optB86b-vdW run on W₂MoS₄Se₂ (P-6m2), Bi-for-Mo substitution, 1 in 4 finished: calculated widest band gap in the vicinity of the Fermi level = 0.202 eV, calculated electronic gap between occupied and empty levels = 0.000 eV
GAM run on Ti₂Si (P-62m) (remark: doubtful: it includes the strain energy of another functional's geometry) finished: formation enthalpy = -0.82 eV atom⁻¹
PBEsol+SOC run on VPt7 (I4/mmm) finished: total magnetic moment per atom = 0.08 Bohr magnetons per atom
HISS run on Cs₂SrMnBr₆ (P-3m1), (10-10) face, 13.3 Å film finished: VBM depth below vacuum = 6.66 eV
WC run on Sc10Ge3Te3 (P31m), As substituting for Ge, 1 in 9 finished: density of states within about 0.4 eV of the Fermi energy = 0.819 states/eV per atom
r2SCAN meta-GGA run on Fr₂Se (Fm-3m), (1 1 0) face, 8.9 Å film finished: calculated band gap = 1.46 eV
DFT (PBEsol) run on Cu₄ZnHgGe₂Se₆Te₂ (Amm2) finished: energy of mixing ΔE_mix (reference states: Cu₂HgGeSe₃Te and Cu₂ZnGeSe₃Te, both in space group Amm2) = 10.20 meV/atom
DFT (PBEsol) run on BaMgPF (P4/nmm), (100) surface, 8.6 Å film finished: VBM depth below vacuum = 3.77 eV
rMS-RPBEl run on FeMnPtPd₂Ni₃ (Pm) finished: total magnetic moment per atom = 1.26 Bohr magnetons per atom
DFT-LDA run on TiTaIn₂ (P4/mmm) (remark: doubtful: it includes the strain energy of another functional's geometry) finished: formation enthalpy = -0.04 eV atom⁻¹
SOGGA run on B2S2O9 (C2), sheet, 2 layers finished: electron affinity χ = 2.14 eV
r²SCAN+D4 run on Ga₂SeS, Bi-for-Se substitution in a sheet, 1 in 8 (remark: doubtful) finished: VBM depth below vacuum = 5.80 eV